DFT results

## iridium oxide, (100)-oriented slab, ~11 Å thick, outermost O replaced by Se
PBE results
⟨dNN⟩: 2.029 Å
geometric thickness (center to center of the outermost atoms): 12.25 Å
nearest-neighbour separation between a substitutional atom and the host film: 2.317 Å

## TaMo [Cmmm], (100) surface, 11.3 Å film
PBE results
⟨dNN⟩: 2.700 Å
film thickness (nucleus to nucleus): 9.565 Å
shortest interatomic distance: 2.628 Å

## Pt2Bi3Sb (0001) surface [R-3, rhombohedral], slab thickness = 11.9 Å
PBEsol results
⟨dNN⟩: 2.734 Å
film thickness (nucleus to nucleus): 10.54 Å
shortest interatomic distance: 2.701 Å

## InAlN2 [Pna21], (100) surface, 11.4 Å film
PBEsol results
⟨dNN⟩: 1.910 Å
film thickness (nucleus to nucleus): 9.672 Å
shortest interatomic distance: 1.766 Å

## Rh2Cu3Al5 (010) surface [Cm, monoclinic], slab thickness = 6.1 Å
PBE results
⟨dNN⟩: 2.483 Å
film thickness (nucleus to nucleus): 4.306 Å
shortest interatomic distance: 2.419 Å

## TiGeSi (010) surface [Fdd2, orthorhombic], slab thickness = 6.5 Å
PBEsol results
⟨dNN⟩: 2.591 Å
film thickness (nucleus to nucleus): 4.542 Å
shortest interatomic distance: 2.557 Å

## Mg2AsCl (11-20) surface [R3m, rhombohedral], slab thickness = 8.7 Å
PBEsol results
⟨dNN⟩: 2.474 Å
film thickness (nucleus to nucleus): 7.515 Å
shortest interatomic distance: 2.377 Å

## gallium(II) sulfide [R-3m, rhombohedral], two-dimensional structure, layer number N = 1
PBE+D3(BJ) results
⟨dNN⟩: 2.346 Å
geometric thickness (center to center of the outermost atoms): 4.628 Å
unit-cell edge length a: 3.597 Å

## orthorhombic ruthenium ditelluride (100) surface, slab thickness = 8.0 Å
PBE results
⟨dNN⟩: 2.575 Å
film thickness (nucleus to nucleus): 7.648 Å
shortest interatomic distance: 2.532 Å

## Y2C2IBr [Cm], sheet, 2 layers
PBE+D3(BJ) results
⟨dNN⟩: 2.208 Å
geometric thickness (center to center of the outermost atoms): 16.93 Å
average spacing between neighboring layers: 10.11 Å

## Ge5Si2C (11-20) surface [P3m1, trigonal], slab thickness = 5.6 Å
PBEsol results
⟨dNN⟩: 2.236 Å
film thickness (nucleus to nucleus): 4.892 Å
shortest interatomic distance: 1.609 Å

## SrPd2As2 (100) surface [P4/nmm, tetragonal], slab thickness = 9.0 Å
PBE results
⟨dNN⟩: 2.655 Å
film thickness (nucleus to nucleus): 7.161 Å
shortest interatomic distance: 2.481 Å

## CdZnTe2 [P3m1], (11-20) surface, 6.6 Å film
PBEsol results
⟨dNN⟩: 2.630 Å
film thickness (nucleus to nucleus): 4.931 Å
shortest interatomic distance: 2.562 Å

## ZrTiO4 [Pmc21], (110) surface, 7.1 Å film
PBEsol results
⟨dNN⟩: 1.869 Å
film thickness (nucleus to nucleus): 5.850 Å
shortest interatomic distance: 1.782 Å

## L10 FePd [P4/mmm], (110) surface, 11.5 Å film
PBE results
⟨dNN⟩: 2.627 Å
film thickness (nucleus to nucleus): 9.649 Å
shortest interatomic distance: 2.567 Å

## B3AlP2As2 (010) surface [Cm, monoclinic], slab thickness = 8.5 Å
PBEsol results
⟨dNN⟩: 2.032 Å
film thickness (nucleus to nucleus): 7.894 Å
shortest interatomic distance: 1.887 Å

## K2HgAs (10-10) surface [P63/mmc, hexagonal], slab thickness = 4.5 Å
PBEsol results
⟨dNN⟩: 2.895 Å
film thickness (nucleus to nucleus): 3.650 Å
shortest interatomic distance: 2.590 Å

## Sn2AsI (11-20) surface [R-3m, rhombohedral], slab thickness = 8.5 Å
LDA results
⟨dNN⟩: 2.835 Å
film thickness (nucleus to nucleus): 6.364 Å
shortest interatomic distance: 2.713 Å

## CdHgSSe (11-20) surface [R3m, rhombohedral], slab thickness = 8.5 Å
r2SCAN results
⟨dNN⟩: 2.521 Å
film thickness (nucleus to nucleus): 6.948 Å
shortest interatomic distance: 2.471 Å

## TaNbP2 [Imm2], (010) surface, 5.0 Å film
r2SCAN results
⟨dNN⟩: 2.453 Å
film thickness (nucleus to nucleus): 3.354 Å
shortest interatomic distance: 2.361 Å

## sodium cuprate(III) [C2/m, monoclinic], (100) facet, slab thickness = 8.6 Å
PBE results
⟨dNN⟩: 1.980 Å
film thickness (nucleus to nucleus): 6.327 Å
shortest interatomic distance: 1.852 Å

## Ni3Fe [Pmmn], (100) surface, 6.1 Å film
PBE results
⟨dNN⟩: 2.463 Å
film thickness (nucleus to nucleus): 4.065 Å
shortest interatomic distance: 2.457 Å

## titanium dioxide, (110)-oriented slab, ~8 Å thick, outermost O replaced by S
PBEsol results
⟨dNN⟩: 1.951 Å
geometric thickness (center to center of the outermost atoms): 8.012 Å
nearest-neighbour separation between a substitutional atom and the host film: 2.229 Å

## CaNi2P2 [I4/mmm], (100) surface, 7.7 Å film
PBEsol results
⟨dNN⟩: 2.329 Å
film thickness (nucleus to nucleus): 5.984 Å
shortest interatomic distance: 2.166 Å

## Ti2InC MAX phase (11-20) surface, slab thickness = 7.8 Å
PBEsol results
⟨dNN⟩: 2.264 Å
film thickness (nucleus to nucleus): 6.139 Å
shortest interatomic distance: 1.986 Å

## ilmenite magnesium metastannate (0001) surface, slab thickness = 4.8 Å
PBE results
⟨dNN⟩: 1.953 Å
film thickness (nucleus to nucleus): 3.142 Å
shortest interatomic distance: 1.921 Å

## Mg4TeSe3 [R3m], (11-20) surface, 4.3 Å film
PBE results
⟨dNN⟩: 2.541 Å
film thickness (nucleus to nucleus): 3.018 Å
shortest interatomic distance: 2.509 Å

## lanthanum monosilicide (100) surface [Cmcm, orthorhombic], slab thickness = 9.2 Å
PBE results
⟨dNN⟩: 2.757 Å
film thickness (nucleus to nucleus): 6.899 Å
shortest interatomic distance: 2.388 Å

## Sc, (111) film, about 8 Å thick, with Ti for the outermost Sc
r2SCAN results
⟨dNN⟩: 3.113 Å
geometric thickness (center to center of the outermost atoms): 4.934 Å
nearest-neighbour separation between a substitutional atom and the host film: 3.113 Å

## Ga6AsP2Sb3 [P31m], (10-10) surface, 12.5 Å film
PBE results
⟨dNN⟩: 2.462 Å
film thickness (nucleus to nucleus): 11.47 Å
shortest interatomic distance: 2.329 Å

## zirconium dioxide (100) surface [P42/nmc, tetragonal], slab thickness = 9.1 Å
PBE results
⟨dNN⟩: 2.065 Å
film thickness (nucleus to nucleus): 7.388 Å
shortest interatomic distance: 2.014 Å

## MoSTe [R3m, rhombohedral], two-dimensional structure, 2-layer slab
PBE+D3(BJ) results
⟨dNN⟩: 2.518 Å
geometric thickness (center to center of the outermost atoms): 9.882 Å
average spacing between neighboring layers: 6.493 Å